When the (100) surface of Ta3Pd (space group Cmmm) (8.6 Å film) is calculated with HSE12s, the workfunction is 4.0 eV.